{"formula": "rhombohedral CsSeH", "sg": "R3m", "xc": "HSE06+D3", "magnetization M [μB per atom]": 0.0}
{"formula": "tetragonal intermetallic ThMg", "sg": "P4/nmm", "xc": "DFT (r2SCAN)", "calculated band gap [eV]": 0.0}
{"formula": "BaDy2S4", "sg": "I41/amd", "xc": "hybrid DFT (HSE06)", "formation energy [eV/atom]": -2.3}
{"formula": "rhombohedral scandium lead sulfide Sc2PbS", "sg": "R-3m", "xc": "DFT (r2SCAN)", "calculated density [g/cc]": 6.40, "formation energy ΔE_cp relative to the most competing phases [meV atom⁻¹]": 55, "cohesive energy E_c [eV/atom]": 4.76, "electronic DOS g(E_F) [per eV per atom]": 0.74}
{"formula": "orthorhombic intermetallic LaIrIn2", "sg": "Cmcm", "case": "gap: HSE06, wavelength: 193, period: 100, width: 30, height: 150", "xc": "PBEsol, with independent particles", "film n at 193 nm": 1.34, "film k at 193 nm": 2.10}
{"formula": "orthorhombic Pb6WO6(BO3)2", "sg": "Cmcm", "xc": "r2SCAN+rVV10", "magnetization M [μB per atom]": 0.0}
{"formula": "orthorhombic ordered InSb0.25P0.75(124) surface", "sg": "Amm2", "xc": "r2SCAN+rVV10", "surface energy γ [J/m^2]": 0.7}
{"formula": "Os2Ge3", "sg": "P-4c2", "xc": "DFT (r2SCAN)", "formation energy [eV/atom]": 0.0}
{"formula": "orthorhombic bismuth iron sulfide Bi2FeS4", "sg": "Pnma", "xc": "DFT (r2SCAN)", "magnetization M [μB per atom]": 0.0}
{"formula": "AuCrTe2", "sg": "R3m", "xc": "DFT (r2SCAN)", "calculated band gap [eV]": 0.0}
{"formula": "monoclinic calcium aluminum arsenide Ca3Al2As4", "sg": "C2/c", "xc": "DFT (r2SCAN)", "G [GPa]": 34, "elastic modulus [GPa]": 85}
{"formula": "TaSi", "sg": "Pnma", "xc": "DFT (r2SCAN)", "current spin polarization (I_maj − I_min)/(I_maj + I_min) [%]": 0.00, "min. plasma freq. over all directions [eV]": 4.40, "ω_p (maximum over directions) [eV]": 6.20, "bulk resistivity times mean free path, ρ_0λ [10⁻¹⁶ Ω m²]": 11.3, "minimum ρλ over the transport axes [10⁻¹⁶ Ω m²]": 7.6, "ρ × λ (worst-case axis) [10⁻¹⁶ Ω m²]": 15.1}
{"formula": "γ-Na2ZrF6", "xc": "PBE0", "calculated smallest direct gap [eV]": 9.68, "calculated band gap in the presence of spin-orbit coupling [eV]": 9.68, "calculated density [g/cc]": 3.41, "formation energy ΔE_cp relative to the most competing phases [meV atom⁻¹]": -6}
{"formula": "rocksalt ScS", "xc": "DFT (r2SCAN)", "current spin polarization (I_maj − I_min)/(I_maj + I_min) [%]": 0.00, "min. plasma freq. over all directions [eV]": 6.71, "ω_p (maximum over directions) [eV]": 6.71, "bulk resistivity times mean free path, ρ_0λ [10⁻¹⁶ Ω m²]": 8.6, "minimum ρλ over the transport axes [10⁻¹⁶ Ω m²]": 8.6, "ρ × λ (worst-case axis) [10⁻¹⁶ Ω m²]": 8.6}
{"formula": "orthorhombic thulium nickel germanide Tm6Ni2Ge", "sg": "Immm", "xc": "r2SCAN, from the optical spectrum", "free-carrier plasma energy [eV]": 1.76}
{"formula": "tetragonal silver cadmium indium selenide AgCdInSe3(110) surface", "sg": "I-42d", "xc": "r2SCAN+rVV10", "surface energy γ [J/m^2]": 0.5}